r²SCAN with HSE06 band edges gives O vacancy in BiSc(BO3)2 (space group R-3) (in the growth that favours it most) (remark: further charges may be stable) a formation energy with the Fermi level at midgap of 2.40 eV.

DFT-r2SCAN gives the (0001) surface of As2SrZn2 (space group No. 164) (Zn termination above As) a half the trace of the surface stress tensor (tensile positive) of 0.7 N/m.

DFT-r2SCAN predicts that the (001) surface of YBiO4 (space group P2/c) (ending in O over O and YBi) has a specific surface energy of 1.46 J m⁻².

DFT-r2SCAN predicts that the (001) surface of Ca2Zn3Si (space group Fmmm) (ending in half a plane of Ca over 2 Zn) has a half the trace of the surface stress tensor (tensile positive) of 1.7 N/m.

DFT-HSE06 predicts that Ca(H2PO4)2·H2O (space group No. 2) has a calculated Eg (1L) of 6.88 eV.

DFT-r2SCAN gives the (001) surface of BrMoO4Pr (space group No. 2) (O termination above Br and Mo, from the bulk band edges) (remark: 4f levels left out) a conduction band minimum below the vacuum level of 5.20 eV.

r²SCAN with HSE06 band edges gives sulfur-site nitrogen in CdHg2S4Zn (space group No. 121) (remark: further charges may be stable) a triple donor level (+3/+2) above Ev of 0.29 eV, a triple donor level (+3/+2) below Ec of 1.08 eV, a transition level (+2/−1) above Ev of 0.44 eV and a transition level (+2/−1) below Ec of 0.93 eV.

DFT-r2SCAN predicts that S migration by the vacancy mechanism in ZnO (wurtzite, on O's site, paired with a vacancy of O, charge +2) (remark: this method missed its lab check) has a migration energy barrier Em within the (0 0 1) plane of 1.52 eV.

r²SCAN with HSE06 band edges predicts that Zr vacancy in PbZrO3 (space group Pbam) (in the growth that favours it most) (remark: further charges may be stable; The perfect crystal gains by a distortion that a defect or a carrier set off in another calculation, so it is probably unstable at 0 K, and these numbers are for the undistorted form) has an E_f(q = -4, EF = E_VBM) of 8.02 eV.

r²SCAN with HSE06 band edges predicts that Rh vacancy in RhAs2 (space group P21/c) has a number of singly occupied orbitals in the 0 charge state of 1, a number of singly occupied orbitals in the -1 charge state of 0.00 and a number of singly occupied orbitals in the -2 charge state of 1.

DFT-HSE06 gives Sr on Ag's site in AgCuHgGeS4 (space group I-4) a donor level (+1/0) above Ev of 1.04 eV and a donor level (+1/0) below Ec of 0.00 eV.

r²SCAN+U gives Ba5Mo2O10 (space group No. 9) a hull distance of 30 meV per atom and a mass per unit volume of 6.04 g/cc.

DFT-HSE06 gives the (100) surface of nickel hydrazinium sulfate (space group No. 2) (O (out of SO2) termination above H, SO (out of SO2) and O, from the bulk band edges) a valence band maximum below the vacuum level of 8.71 eV.

r²SCAN with HSE06 band edges gives praseodymium-site zirconium in FNa5O16Pr4Si4 (space group No. 82) (remark: further charges may be stable) an unpaired electron count excluding 4f shells at charge +1 of 0.00 and an unpaired electron count excluding 4f shells at charge 0 of 1.

r²SCAN+rVV10 with HSE06 band edges predicts that phosphorus-site oxygen in ordered InAs0.25P0.75 (space group No. 38) (4d position, fractional coordinates 0, 0.25, 0.62, optimal growth conditions for forming this defect) has an E_f(q = +1, EF = E_VBM) of 0.95 eV, an E_f(q = 0, EF = E_VBM) of 1.84 eV and an E_f(q = -1, EF = E_VBM) of 3.00 eV.

DFT-r2SCAN predicts that the (10-1) surface of Ca2GaO6Ru (space group No. 14) (a half layer of O termination above a half layer of O and O) has a local moment on the ruthenium atoms nearest the surface of 1.31 μ_B.